Simulation summary

Ru2Si2Zr (space group #139); DFT (LDA); density of states within about 0.4 eV of the Fermi level 0.461 states/eV per atom